a-SiO2/O-Co(CO)2* with 4.1 OH nm⁻², formed via O-H* + CoCp(CO)2 → O-Co(CO)2* + CpH, H2 adsorbed, A = 1.45 nm², P = 10 Pa / transition-state theory on rev-vdW-DF2//r²SCAN+rVV10 (remark: not checked against measurements; one patch of a glass that a learned potential made; the precursor's own reaction is doubtful; the slab has a lower form) / log10 of the equilibrium fractional coverage of the molecular (non-dissociated) precursor state at 250 °C, ignoring its reactions -7.1
clean (110) facet of W, WF6 adsorbed on a full inhibitor layer of acetic acid (bound by AcOH → C2H3O2* + ½ H2; 7.4 per nm²), less one molecule per cell,, A = 1.48 nm², P = 10 Pa / transition-state theory on optB88-vdW//r²SCAN+rVV10 (remark: not checked against measurements; the adsorbed precursor is ionized, so this holds only at about one per cell; with estimated vibrations) / log10 of the equilibrium fractional coverage of the molecular (non-dissociated) precursor state at 400 °C, ignoring its reactions -4.0
pristine TiN(100), tricarbonyl(trimethylenemethane)ruthenium adsorbed on a full inhibitor layer of phenylphosphonic acid (bound by PhPO3H2 → PC6H6O3* + ½ H2; 4.5 per nm²), less one molecule per cell,, A = 1.78 nm², P = 10 Pa / transition-state theory on r²SCAN+rVV10 (remark: not checked against measurements; with estimated vibrations) / log10 of the equilibrium fractional coverage of the molecular (non-dissociated) precursor state at 250 °C, ignoring its reactions -8.7
amorphous HfO2 with 6.7 OH/nm², functionalized by O-H* + WF6 → O-WF5* + HF, H2 adsorbed, A = 1.19 nm², P = 10 Pa / transition-state theory on r²SCAN+rVV10 (remark: not checked against measurements; one patch of a glass that a learned potential made; the precursor's own reaction is doubtful) / log10 of the equilibrium fractional coverage of the molecular (non-dissociated) precursor state at 250 °C, ignoring its reactions -7.9
amorphous MoO3 with 4.1 OH per nm² (a model of molybdenum's native oxide), MoO2Cl2 adsorbed on a full inhibitor layer of pyridine (bound by pyridine → C5H4N* + H*; 2.0 per nm²), 1.46 nm² cell, gas at 10 Pa / transition-state theory on rev-vdW-DF2//r²SCAN+rVV10 (remark: not checked against measurements; a structure isn't fully relaxed; its electronic state is in doubt; one patch of a glass that a learned potential made; with estimated vibrations) / log10 of the equilibrium fractional coverage of the molecular (non-dissociated) precursor state at 400 °C, ignoring its reactions -1.7
pristine RuO2(110), HfCl4 adsorbed on a full inhibitor layer of aniline (bound by aniline → C6H6N* + H*; 1.7 per nm²), A = 1.18 nm², P = 10 Pa / transition-state theory on optB88-vdW//r²SCAN+rVV10 (remark: not checked against measurements; its electronic state is in doubt; r2SCAN+rVV10's magnetism here may be an artefact; with estimated vibrations) / log10 of the equilibrium fractional coverage of the molecular (non-dissociated) precursor state at 250 °C, ignoring its reactions 0.0
clean (0001) facet of Ru, H2 adsorbed on a full inhibitor layer of diethyl sulfide (bound by Et2S → C2H5S* + C2H5*; 2.5 per nm²), A = 1.57 nm², P = 10 Pa / transition-state theory on optB88-vdW//r²SCAN+rVV10 (remark: r2SCAN+rVV10 missed its lab check on layers' densities and losses; a bond of the adsorbed molecule is much longer than in the gas; the reference surface relaxed to a lower form) / log10 of the equilibrium fractional coverage of the molecular (non-dissociated) precursor state at 250 °C, ignoring its reactions -7.1
Si0.5Ge0.5(100) surface with each dimer's Si bearing OH and its Ge bearing H, on alternate sides of the dimer row, HfCl4 adsorbed, A = 1.22 nm², P = 10 Pa / transition-state theory on ωB97M-V//r²SCAN+rVV10 (remark: not checked against measurements; one random arrangement of the alloy) / log10 of the equilibrium fractional coverage of the molecular (non-dissociated) precursor state at 250 °C, ignoring its reactions -1.1